Calculated properties

Crystal & Space group & Functional & Shortest P–O distance [Å] & Shortest Cu–O distance [Å] & Shortest K–O distance [Å] \\
\hline
K2CuP4O12 & Cc & r2SCAN+U & 1.47 & 1.95 & 2.64 \\